Calculated properties

When (0001)-oriented wurtzite Al0.67Sc0.33N between shorted (110)-oriented molybdenum electrodes (8 cation planes thick, ordered alloy with zigzag chains of the rarer cation, bcc Mo strained to fit the film, single domain, with 1/3 F added for each outermost cation at its top interface, polarized away from the top interface) is calculated with r2SCAN+rVV10 (remark: not checked against measurements; an interface reacted), the shift of the top interface's electron barrier from the stoichiometric interface's is 0.03 eV.

When a short-circuited Ru(0001)/ZrO2(111)/Ru(0001) capacitor with a polar Pca2_1 film (6 cation planes thick, hcp Ru strained to fit the film, abrupt single-domain model, polarization counted from cubic fluorite, with 1 O removed for each outermost cation at its top interface, polarized toward the top interface) is calculated with PBEsol on r2SCAN+rVV10 geometries (remark: not checked against measurements), the shift of the top interface's electron barrier from the stoichiometric interface's is -0.57 eV.

We ran RPBE on r2SCAN+rVV10 geometries on (0001)-oriented wurtzite Al0.67Sc0.33N between shorted (110)-oriented tungsten electrodes (8 cation planes thick, ordered alloy with zigzag chains of the rarer cation, bcc W strained to fit the film, abrupt single-domain model, with 1/3 N added for each outermost cation at its top interface, polarized toward the top interface) (remark: not checked against measurements) and found that its shift of the top interface's electron barrier from the stoichiometric interface's is 0.09 eV.